## the gas-phase dissociation c-C4H2F6⁻ (much stretched) → C4H2F5⁻ (SMILES F[C]1CC(F)(F)C1(F)F) + F, parent molecule: 1,1,2,2,3,3-hexafluorocyclobutane
ωB97M-V//ωB97X-D3(BJ) results
remark: not checked against measurements; the ion is at best metastable
fragmentation energy at 0 K: 2.98 eV

## brookite TiO2 with 1 Al for Ti and 1 Sb for Ti in 8 formula units, lowest arrangement found, stress-free, space group P1
r²SCAN+rVV10 results
remark: not checked against measurements; the brookite cell's phonons weren't tested
smallest unit cell dimension: 5.151 Å
median of the lattice constants a, b and c: 5.425 Å
length of the longest cell axis: 9.149 Å
cell volume per formula unit: 31.96 Å^3
maximum ionic displacement relative to the ideal sites: 0.16 Å

## CsCl-type LaTl
r²SCAN + Boltzmann transport with electron-phonon scattering results
remark: this method missed its lab check
phonon contribution to the electrical resistivity at 295 K: 57.5 μΩ-cm
electron mean free path λ at 295 K, from the ρλ product and the phonon-limited resistivity: 4.25 nm

## reaction Mo(N(CH3)2)(NH)* + H* → Mo(NH)* + HN(CH3)2* on Mo/N-terminated β-Mo2N(001)
harmonic transition-state theory on rev-vdW-DF2 results
remark: this method missed its lab check on barriers; the saddle is only one stage's, and another may be higher; a much lower path may exist; DFT didn't follow the whole path
base-10 logarithm of the per-site forward rate constant in s⁻¹ at 200 °C and unit coverages: -9.3
base-10 logarithm of the per-site forward rate constant in s⁻¹ at 300 °C and unit coverages: -5.4
base-10 logarithm of the per-site forward rate constant in s⁻¹ at 400 °C and unit coverages: -2.6

## interstitial O in a stack of amorphous HfO2 between TiN(111) electrodes with 5.2 more O per nm², 1.3 Å from the electrode's outer plane at interface 2, 8.6×10¹³ per cm²
DFT (PBEsol) results
remark: one site in one model; the defect moves or rebonds away from this site
Bader electron transfer from the defect to the electrode: 0.05
QTAIM atomic charge of O: -1.34 e

## anatase (titanium dioxide), substitutional Al on the Ti site, charge +1, spin 1, about Cs symmetry, nucleus: Al with 6 O at 1.87 to 2.06 Å, part of the defect, 1.98 Å from the atom with the most spin
HSE06 hybrid DFT results
remark: a lower, rearranged state exists; the isotropic part lacks core polarization
smallest-magnitude principal component of A(²⁷Al): -14.6 MHz
²⁷Al principal hyperfine constant Aii (middle in magnitude): -15.2 MHz
largest-magnitude principal value of the ²⁷Al hyperfine tensor: -16.5 MHz

## monoclinic HfO2 (P21/c), As on O's site, on the O site with 3 Hf neighbours at a mean 2.08 Å, net spin 0 μB at charge +3 and 1 μB at charge +2, in a metastable form at charge +3
HISS results
remark: it has rearranged away from the named sites; one charge is never the lowest (negative U); this method missed its lab check
triple donor level (+3/+2) above Ev: 3.19 eV
triple donor level (+3/+2) below Ec: 3.39 eV

## InGaZnO4 (amorphous, quench rate = 270 K/ps), O atom (bonded to 3 In and 1 Zn; 3.30 Å from the defect) at interstitial H (charge -1; as a hydroxyl; nearest metals Zn at 2.3 Å, In at 2.5 Å, In at 2.6 Å, In at 2.7 Å and In at 2.9 Å)
r2SCAN meta-GGA results
remark: such values missed their lab check; a learned potential made the glass; metals trap two of the electrons, and in HSE06 such forms are almost never as stable as charge +1
¹⁷O quadrupole coupling constant (C_Q): -2.60 MHz
EFG tensor asymmetry: 0.42